r²SCAN+rVV10 predicts that the reaction Ge-H* + Si2Cl6 → Ge-Si(SiCl3)Cl2* + HCl (ligand exchange on a hydrogen-ended surface; SiCl3 = trichlorosilyl) on Ge(111), with one H on each top Ge atom (1.25 nm² cell) has a H-Cl distance at the transition state (a bond that the reaction forms) of 1.74 Å, a Si-Ge distance at the transition state (a bond that the reaction forms) of 2.90 Å, a Ge-H distance at the transition state (a bond that the reaction breaks) of 1.91 Å, a Si-Cl distance at the transition state (a bond that the reaction breaks) of 2.77 Å and a lower bound on the transition state's imaginary frequency of 758 cm-1.

r²SCAN+rVV10 gives the reaction O-SnCl3* + H2O → O-SnCl2(OH)* + HCl (co-reactant's ligand exchange; following O-H* + SnCl4 → O-SnCl3* + HCl; the grafted Sn is bonded to one O and one OH of the surface) on hydroxylated rutile SnO2(110), with 4.7 terminal OH and 4.7 bridging OH per nm² (1.29 nm² cell) (remark: sensitive to the slab's thickness) a H-Cl distance at the transition state (a bond that the reaction forms) of 1.43 Å, a Sn-O distance at the transition state (a bond that the reaction forms) of 2.05 Å, a O-H distance at the transition state (a bond that the reaction breaks) of 1.37 Å, a Sn-Cl distance at the transition state (a bond that the reaction breaks) of 3.35 Å and a lower bound on the transition state's imaginary frequency of 115 cm-1.